Calculated properties

Compound & Space group & Case & Functional & Remark & Result \\
\hline
SiO2 on diamond(111) & - & Si atom (bonded to 4 O at 1.60 to 1.61 Å; 1.3 Å into the amorphous SiO2 from the interface) in a stack & PBEsol ΔSCF on HSE06 geometries & atoms' shifts narrowly missed their lab check; one small model of the interface; the frozen core made Si's shifts 12% too large in test molecules & Si 2p core-electron binding energy shift (ΔCEBE), with the a-SiO2 interior average set to zero -1.58 eV; Si 2p binding energy shift without final-state screening, measured from the average line inside the amorphous SiO2 -1.23 eV; final-state term of ΔEB(Si 2p) relative to the mean line inside the a-SiO2 -0.35 eV \\
the aqueous equilibrium [Mo(H2O)6]³⁺ + H3SiO4⁻ ⇌ [Mo(H3SiO4)(H2O)5]²⁺ + H2O & - & ligand, in any protonation state: silicate & ωB97M-V/C-PCM//B3LYP-D4 with no outer waters & the same calculation in ωB97M-V/SMD missed its lab check & common logarithm of the equilibrium binding constant at 25 °C 29.9 \\
NH2NH adsorbed on Rh(100) & - & - & rev-vdW-DF2 & - & net Bader charge of the adsorbate -0.17 e; work-function difference between the surface with and without the adsorbate, one adsorbate per 1.16 nm² -0.89 eV; wavenumber of the stiffest harmonic adsorbate mode 3336 1/cm \\
ligand substitution in aqueous medium ([Zr(OH)4(H2O)2] + C4H7NO4 ⇄ [Zr(C4H5NO4)(OH)2(H2O)2] + 2 H2O) & - & ligand, in any protonation state: L-aspartate & DLPNO-CCSD(T)/CBS//B3LYP-D4 plus ωB97M-V/SMD solvation with no outer waters & not checked against measurements, and ωB97M-V/SMD's mean absolute error on binding constants is 9.3 log units & log K at 25 °C 10.0 \\
gallium mononitride (GaN) & - & pair made of the fluorine interstitial and the fluorine interstitial, charge -2, Cs symmetry, atom: the other of the defect's two F, with 3 Ga as neighbours & r2SCAN & - & on-site force constant along the stiffest axis (all other atoms fixed) 17.7 eV/Å²; on-site force constant along the intermediate principal axis (all other atoms fixed) 9.56 eV/Å²; on-site force constant along the softest direction (all other atoms fixed) 6.72 eV/Å² \\
monoclinic HfO2 & P21/c & Mg on Hf's site next to W on Hf's site, charge -2, spin 1, about C1 symmetry, nucleus: Hf with 7 O at 2.04 to 2.24 Å, 3.42 Å from the atom with the most spin & PBEsol on HSE06 geometries & - & Voronoi spin population of the atom 0.008 electrons \\
second intermediate in the aqueous cleavage of the Si-O bond of SiF-O at a corner of the cage Si4O6, whose other corners bear H (a cluster model of SiO2) by water (helped by H3PO4) & - & 3 further explicit waters, etchant at 1 mol/L, associative path; at this point: adduct & ωB97M-V/SMD//B3LYP-D4 & - & Wiberg bond index of the Si–O bond to the leaving group 0.47; net atomic charge of the silicon centre from intrinsic atomic orbitals 1.91 e; charge of the departing O atom in the intrinsic atomic orbital basis -1.00 e \\
interstitial Pd in amorphous HfO2 & - & charge +2, Fermi level at mid-gap, mean over cells' lowest sites & DD-PBE0 on r2SCAN geometries & not checked against measurements; a learned potential made the glass; the glass settled further in some cells & incorporation energy relative to an isolated Pd atom -0.94 eV \\
amorphous SiO2 with 4.1 F/nm² & - & ligand transfer F* + AlH(CH3)2 → H* + AlF(CH3)2, which hands H to a top Si atom (originally bonded to 3 O and 1 F), 1.45 nm² cell & transition-state theory on ωB97M-V//r2SCAN+rVV10 with a CCSD(T) cluster correction & r2SCAN+rVV10 missed its lab check on barriers; a higher saddle may lie on the way; one patch of a glass that a learned potential made; the surface is metastable, as it has a lower form & log10 of the pseudo-first-order rate constant in s⁻¹ per free site, from the gas at 1 Torr and 150 °C 0.8; log10 of the pseudo-first-order rate constant in s⁻¹ per free site, from the gas at 1 Torr and 250 °C 0.7; log10 of the pseudo-first-order rate constant in s⁻¹ per free site, from the gas at 1 Torr and 350 °C 0.7; lg(k/s⁻¹) at 150 °C, reactant already adsorbed 4.7; lg(k/s⁻¹) at 250 °C, reactant already adsorbed 5.9; lg(k/s⁻¹) at 350 °C, reactant already adsorbed 6.8 \\
amorphous SiO2 on amorphous InGaZnO4 (model 2) & - & Si atom (bonded to 3 O at 1.61 to 1.62 Å and 1 N at 1.69 Å; bonded to the added N; 5.2 Å into the amorphous SiO2 from the other interface) at an O vacancy with added NH (charge 0; 6.3 Å into the amorphous SiO2 from the interface) in a stack & HSE06 & one small model of the interface & IAO partial charge on Si in the ground state 1.78 e \\
monoclinic ZrO2 & P21/c & Pt on Zr's site, charge -1, spin 1/2, about C1 symmetry, nucleus: O with 1 Pt at 1.98 Å and 2 Zr at 2.02 to 2.15 Å, 1.98 Å from the atom with the most spin & r2SCAN on HSE06 geometries & this charge is never the stable one & ¹⁷O nuclear quadrupole coupling e²Qq/h -5.62 MHz; Voronoi spin population of the atom 0.011 electrons \\
otherwise H-covered Si(001)-2×1 with rebonded SB steps & - & reaction Cl* + H* → HCl(g) (recombinative desorption) at the two atoms of the upper terrace's last dimer (Ge-Cl and Ge-H), 4.73 nm² cell & r2SCAN+rVV10 & - & difference in zero-point energy between the separated products and the reactant state (products minus reactant) -0.06 eV \\
gas-phase ligand exchange Ru(CH3)Cp(CO)2 + GeH4 → RuHCp(CO)2 + GeH3CH3 & - & - & ωB97X-D3(BJ) & - & TS entropy at 298 K and 1 bar relative to separated reactants (singlet pathway, step 1 of 2) -146.1 J/(mol K); zero-point energy contribution to the transition-state enthalpy relative to the separated reactants (singlet pathway, step 1 of 2) 2.7 kJ mol⁻¹ \\
the gas-phase ion-pair formation e⁻ + LaCl3(thf) → LaCl2(thf)⁺ + Cl⁻ + e⁻ & - & thf: tetrahydrofuran & B2GP-PLYP-D3(BJ)//ωB97X-D3(BJ) & not checked against measurements & thermochemical reaction threshold ΔE(0 K) 7.01 eV \\
isolated Ir atom dissolved in bond-switching-generated amorphous SiO2 of standard density & - & charge 0, mean over cells' lowest sites & r2SCAN+rVV10 on r2SCAN geometries & not checked against measurements; the glass is a bond-switching model & solution energy referenced to bulk Ir 4.76 eV; incorporation energy relative to an isolated Ir atom -2.81 eV \\
a-Si3N4 surface model with NH2 and NH terminations (areal densities of 4.3 and 4.3 nm⁻², respectively) & - & band of the N-H stretch of NH bonded to two Si (one mode per cell) at the reacting site before the step N-H* + Hf(NMe2)4 → N-Hf(NMe2)3* + HNMe2, 1.2 nm² cell & rev-vdW-DF2 & one small patch, and a learned potential made the glass & mean internuclear distance r of the bonds taking part in the stretch 1.021 Å \\
amorphous MgSiO3 & - & one N2 molecule, at one cell's lowest site, centred 2.6 Å from the nearest atom of the undisturbed glass, closest contact N to Mg 2.19 Å & PBE0-D3(BJ) on r2SCAN+rVV10 geometries & not checked against measurements; a learned potential made the glass; bonds of the glass change & solution energy E_sol (gas-phase reference, negative = bound) 0.31 eV \\
wurtzite AlN & P63mc & O on N's site next to O on N's site, charge 0, C1 symmetry, atom: the defect's O with the longer distance to its nearest Al, with 3 Al as neighbours & r2SCAN & - & on-site force constant along the stiffest axis (all other atoms fixed) 21.7 eV/Å²; on-site force constant along the intermediate principal axis (all other atoms fixed) 17.4 eV/Å²; on-site force constant along the softest direction (all other atoms fixed) 7.85 eV/Å² \\
magnesium monoxide (MgO) & - & pair made of sodium on the magnesium site and aluminum on the magnesium site, charge 0 & r2SCAN & such values missed their lab check, which had only other elements & Mg 2p binding-energy shift from the defect-free crystal in the initial-state approximation (average of 3 atoms 3.9 Å from the defect center) -0.10 eV; initial-state chemical shift of the magnesium 2p binding energy for one atom 4.4 Å from the centre of the defect, referenced to the perfect lattice -0.08 eV \\
reaction Ru(EtCp)2* + H* → Ru(EtCp)* + EtCpH* on Ru(10-11) & - & EtCpH: 1-ethylcyclopentadiene & RPBE//rev-vdW-DF2 & this method puts whole depositions too far uphill & ΔEr (each adsorbed species calculated separately) -1.67 eV \\
non-crystalline In–Ga–Zn oxide with [In]:[Ga]:[Zn] = 1:1:4 & - & O atom (bonded to 2 In and 2 Zn; 2.58 Å from the defect) at an O vacancy holding one H (charge +1; as H on metal; the missing O was bonded to 1 In and 2 Zn; nearest metals Zn at 1.7 Å, Zn at 1.7 Å, Zn at 2.8 Å, In at 3.0 Å and In at 3.3 Å) & r2SCAN & not checked against measurements; a learned potential made the glass; includes a lasting rearrangement of the glass; without the cell's charged background, about 0.2 eV higher per unit of positive charge; with the core hole its sign may differ & initial-state O 1s core-level binding energy shift relative to the O average in the defect-free film -0.17 eV; O 1s binding energy shift without final-state effects, relative to the same atom in the absence of the defect -0.26 eV \\
non-crystalline In–Ga–Zn oxide with [In]:[Ga]:[Zn] = 2:1:2 & - & O atom (bonded to 1 In and 3 Zn; 2.91 Å from the defect) at interstitial H (charge -1; as H on metal; nearest metals Zn at 1.7 Å, Zn at 1.7 Å, In at 3.2 Å, In at 3.2 Å and Zn at 3.5 Å) & HSE06 on r2SCAN geometries & such values missed their lab check; a learned potential made the glass; usually not the lowest form at this charge & electric quadrupole coupling constant C_Q of the O-17 nucleus -3.04 MHz \\
amorphous oxide of In and Zn in the atomic ratio 1:1 & - & In atom (bonded to 5 O; 2.96 Å from the defect) at an O vacancy holding one H (charge +1; as H on metal; the missing O was bonded to 1 In and 3 Zn; nearest metals Zn at 2.0 Å, In at 2.2 Å, Zn at 2.3 Å, In at 3.0 Å and Zn at 3.1 Å) & LAK on r2SCAN geometries & such values missed their lab check, which had only other elements; a learned potential made the glass; includes a lasting rearrangement of the glass & quadrupole coupling constant C_Q of ¹¹⁵In 244 MHz \\
gas-phase ligand exchange Cu(dmap)2 + Al(CH3)3 → Cu(dmap)(CH3) + Al(dmap)(CH3)2 & - & dmap: 1-dimethylamino-2-propoxide & ωB97X-D3(BJ) & - & R_Cu–O (reacting bond in reactant 1) 1.88 Å; Cu–O Mayer bond order in the first reactant (reacting bond) 1.17; Hirshfeld charge of Cu in the first reactant 0.57 e; bond distance d(Al–C) (reactant 2, reacting bond) 1.96 Å; Al-C Mayer BO (reacting bond, reactant 2) 1.05; Hirshfeld charge of the aluminum atom in the second reactant 0.59 e \\